Calculated properties

GeCl3 [R-3], on the lattice of SiCl3 by r2SCAN+D3(BJ) (remark: without LO-TO splitting) → highest-frequency Γ mode without LO–TO splitting 431 cm⁻¹
monoclinic OsCs2O2F4 [No. 12], uniaxial strain ∥ [001]: -2.4% by DFT-r2SCAN (remark: without LO-TO splitting) → highest-frequency Γ mode without LO–TO splitting 949 cm⁻¹